Q: What does G0W0 with the Wannier-Mott model (from r2SCAN) give for KB5C (Pnma)?
A: The lowest G₀W₀-BSE excitation energy at Q = 0 is 2.26 eV.